{"formula": "CuPt-ordered GaAlAs2", "sg": "R3m", "xc": "LDA", "volume [Å³/atom]": 22.4}
{"formula": "Al6WO12", "sg": "R-3", "xc": "r²SCAN", "computed band gap [eV]": 3.42}